| Crystal | Case | Theory | Remark | Result |
|---|---|---|---|---|
| slab model of the orthorhombic Pca21 ZrO2 (011) surface (free-standing, 8 cation layers) | polar along c, both faces bare and identified by their as-cleaved polarity | r2SCAN+rVV10 | not checked against measurements; the film left that phase as it relaxed, and what it became depends on the search | effective coordination number in cation layer 7, counted from the positively polarized surface 6.5; effective coordination number in cation layer 8, counted from the positively polarized surface 5.6 |
| bare Ru(0001) | reaction [C4H4S]* + Ru(tmm)(CO)3 → [C4H4S]Ru(tmm)(CO)2* + CO (Ru(tmm)(CO)3 = tricarbonyl(trimethylenemethane)ruthenium) at a full inhibitor layer of thiophene (bound by thiophene → C4H4S*; 2.5 per nm²), 1.57 nm² cell | r2SCAN+rVV10 | an unconfirmed saddle | dTS(Ru–S), reacting atoms 4.52 Å; dTS(Ru–C), reacting atoms 2.69 Å |
| amorphous-phase InGaZnO4 | O atom (bonded to 1 In, 1 Ga and 2 Zn; to 1 In, 2 Ga and 1 Zn without the defect; 2.25 Å from the defect) at an O vacancy (charge 0; the missing O was bonded to 1 In, 1 Ga and 2 Zn; nearest metals Ga at 1.7 Å, Zn at 1.8 Å, Zn at 2.3 Å, In at 2.4 Å and Zn at 3.2 Å) | r²SCAN | such values missed their lab check; a learned potential made the glass | C_Q(¹⁷O) 3.40 MHz; electric-field-gradient (EFG) asymmetry η 0.43 |
| Si–O bond rupture in Si(OH)F2-OH on reaction with H3PO4 in aqueous medium | microsolvated by 3 extra waters, 1 mol/L etchant, associative route | r2SCAN-D4/SMD//B3LYP-D4 | this method missed its lab check; the change with temperature is unreliable | base-10 logarithm of the per-bond Eyring rate in s⁻¹ at 80 °C and an etchant concentration of 1 mol L⁻¹ 6.9; base-10 logarithm of the per-bond Eyring rate in s⁻¹ at 160 °C and an etchant concentration of 1 mol L⁻¹ 6.0 |
| amorphous In-Zn-O with In:Zn = 2:1 | In atom (bonded to 6 O at 2.12 to 2.39 Å), pristine, quenched model 1 | r2SCAN with semicore states | such values missed their lab check, which had only other elements; a learned potential made the glass | quadrupole coupling constant C_Q of ¹¹⁵In -171 MHz |
| m-HfO2 | interstitial cobalt, charge +3, spin 1, about Ci symmetry, nucleus: Hf with 7 O at 2.02 to 2.22 Å and 1 Co at 2.59 Å, 2.59 Å from the atom with the most spin, mean of 2 alike | HSE06 | hardly checked against measurements for such a metal; the isotropic part lacks core polarization | A_iso(¹⁷⁷Hf) -1.39 MHz; dipolar ¹⁷⁷Hf hyperfine coupling constant T (A∥ = a_iso + 2T) 0.32 MHz |
| fluorine-on-oxygen substitutional defect in amorphous indium-gallium-zinc oxide (In:Ga:Zn molar ratio of 10:1:1) | O site originally coordinated by Ga (1.87 Å) and two In (2.19 and 2.31 Å) | HSE06 | a learned potential made the glass; not checked against measurements; one site in one model | energy change on filling the oxygen vacancy from ½F2 (charge 0 before and +1 after, Fermi level at the conduction band edge, negative if favourable) -5.29 eV; energy change on filling the oxygen vacancy from ½F2 (charge +2 before and +1 after, Fermi level at the conduction band edge, negative if favourable) -4.36 eV |
| unsupported (101) slab of rutile SnO2 (space group P42/mnm) containing 5 cation layers | no adsorbates | r2SCAN+rVV10 | not checked against measurements | avg. cation Bader charge, cation layer no. 1 from surface, avg. of both faces 2.47 e; avg. cation Bader charge, cation layer no. 2 from surface, avg. of both faces 2.60 e; avg. cation Bader charge, cation layer no. 3 from surface, avg. of both faces 2.60 e |
| cubic diamond (C) | interstitial lithium, 1×10²⁰ cm⁻³ of defects in the +1 charge state, neglecting phonon-carrier scattering | HSE06 (partly with r2SCAN force constants) + T-matrix and Boltzmann transport | the same calculation in r2SCAN missed its lab check on dopants that give free carriers; from a small supercell, whose images affect the defect strongly | average defect scattering rate of 4 THz phonons from the force-constant difference alone 0.028 ns⁻¹; average defect scattering rate of 6 THz phonons from the force-constant difference alone 0.15 ns⁻¹; average defect scattering rate of 8 THz phonons from the force-constant difference alone 0.49 ns⁻¹; average defect scattering rate of 12 THz phonons from the force-constant difference alone 2.6 ns⁻¹; average defect scattering rate of 16 THz phonons from the force-constant difference alone 9.9 ns⁻¹; average defect scattering rate of 24 THz phonons from the force-constant difference alone 41 ns⁻¹ |
| Si substituting for Co at the asymmetric 61.9° grain boundary (1 -5 5)/(-7 -1 1) (Σ17) in fluorite CoSi2 | energetically preferred among the arrangements tried, N_antisite/A = 7.93 nm⁻² | RPBE | not checked against measurements; a lower structure may exist; may depend on the cell's size | average segregation energy per antisite atom relative to a substitutional site in bulk CoSi2 (negative if bound) -0.23 eV |
| gas-phase reaction [B(SH)3]2 → 2 B(SH)3 | - | ωB97M(2)//PBE0-D3(BJ) | not checked against measurements; the dimer is a loose pair | 298 K dissociation enthalpy 12.0 kJ/mol |
| NH3 adsorbed on Ir(111)-(2×2)-O with 0.25 ML O in fcc hollows | molecular adsorbate, areal density 0.98 nm⁻² | vdW-DF2 | - | shortest bond length between an N atom of the adsorbate and an Ir atom of the surface 2.23 Å |
| Si3Ge (P-4m2) with P on 3.12% of the Ge sites (3.8×10²⁰ cm⁻³) | ordered alloy, periodic array of neutral dopants, at the undoped r2SCAN lattice, no spin-orbit coupling | LAK on r2SCAN geometries | the same calculation in HSE06 missed its lab check | m_opt,∥c (undoped host, RBA, matched electron concentration) 0.368 m0; m*_opt ⊥ c (undoped host, rigid bands, same n) 0.487 m0 |
| aqueous cleavage of the B-O bond of B(OH)2-OSi(OH)3 (a cluster model of borosilicate glass) by water (helped by NH4⁺) | microsolvated by 3 extra waters, 1 mol/L etchant, associative route | PBE0-D3(BJ)/SMD//B3LYP-D4 | this method missed its lab check | Gibbs free energy barrier at 25 °C (largest rise from the reactants or any preceding minimum) 56.8 kJ/mol; base-10 logarithm of the per-bond Eyring rate in s⁻¹ at 25 °C and an etchant concentration of 1 mol L⁻¹ 2.8 |
| amorphous SiO2 surface with an OH density of 4.1 nm⁻² | reaction O-H* + HfCl4 → O-HfCl3* + HCl at a full inhibitor layer of trimethoxy(phenyl)silane (bound by SiPh(OMe)3 + H* → SiC8H11O2* + CH4O; 2.1 per nm²), surface cell area 1.45 nm², p = 10 Pa | transition-state theory on r2SCAN+rVV10 | not checked against measurements; one patch of a glass that a learned potential made; the slab has a lower form; with estimated vibrations | log10 k in s⁻¹ for the product desorption step at 250 °C 12.8; log10 of the fraction of impinging molecules that react at 250 °C 0.0 |
| Rh(111) + 1.0 F nm⁻² (terrace) | etch step *Rh + *F → RhF(g) (the Rh is an adatom, and takes F from the terrace), cell area 0.99 nm² | r2SCAN+rVV10 | not checked against measurements; its electronic state is in doubt; r2SCAN+rVV10's magnetism here may be an artefact; the open-shell product is less sure; the saddle may be that of another motion | overall activation barrier including product desorption (maximum energy increase from any state to a subsequent one) 3.91 eV |